Calculated properties

CaYAuAg(110) surface [F-43m], 5.0 Å thick layer; rMS-RPBEl; near-Fermi-level density of states (DOS, window half-width ≈ 0.2 eV) 0.930 states/eV per atom
Hf2WTiC4 [R3m]; r²SCAN; near-Fermi-level density of states (DOS, window half-width ≈ 0.2 eV) 0.219 states/eV per atom
YNbAsO [P4/nmm]; HISS; near-Fermi-level density of states (DOS, window half-width ≈ 0.2 eV) 0.416 states/eV per atom
elemental manganese [Pm-3n]; SOGGA; near-Fermi-level density of states (DOS, window half-width ≈ 0.2 eV) 1.692 states/eV per atom
Ag3Zn4Al4(100) surface [P-1], 4.7 Å thick layer; r²SCAN; near-Fermi-level density of states (DOS, window half-width ≈ 0.2 eV) 0.343 states/eV per atom
HfZrPd4In2(11-20) surface [P-6m2], 8.9 Å thick layer; r²SCAN; near-Fermi-level density of states (DOS, window half-width ≈ 0.2 eV) 0.672 states/eV per atom
Pt4In(001) surface [Imma], 6.9 Å thick layer; GGA-PBEsol; near-Fermi-level density of states (DOS, window half-width ≈ 0.2 eV) 1.042 states/eV per atom
Ge4C, (11-20) thin film, film thickness ~7 Å, {110}-oriented with respect to the parent cubic axes, Sn in place of the outermost Ge; LDA (remark: doubtful); near-Fermi-level density of states (DOS, window half-width ≈ 0.2 eV) 0.341 states/eV per atom
TaNbInC [P-6m2]; SG4; near-Fermi-level density of states (DOS, window half-width ≈ 0.2 eV) 0.420 states/eV per atom
Ta2NbC3(10-10) surface [P-3m1], 5.4 Å thick layer; MS1; near-Fermi-level density of states (DOS, window half-width ≈ 0.2 eV) 0.355 states/eV per atom
CoTi2Se4 [C2/m]; HSE06; near-Fermi-level density of states (DOS, window half-width ≈ 0.2 eV) 0.232 states/eV per atom; spin polarization ratio near the Fermi energy -54.83 %; maximum atom-resolved spin moment 1.971 μB
hcp Sn [P63/mmc]; r²SCAN; near-Fermi-level density of states (DOS, window half-width ≈ 0.2 eV) 0.491 states/eV per atom; mean Fermi speed 13.02 10⁵ m/s